Q: What does HSE06 give for V_O near the interface of an amorphous Al2O3 layer on bixbyite In2O3(001) (site in the amorphous Al2O3 film, 5.2 Å off interface 1, CN = 3 (Al)) (remark: one site in one model; shallow levels aren't counted; the defect moves or rebonds away from this site; a nearby site is lower; a lower state of another sort isn't counted; a lower structure may be missing)?
A: The stable charge with the Fermi level at the VBM of bixbyite In2O3 is 2 e and the stable charge with the Fermi level at the CBM of bixbyite In2O3 is 1 e.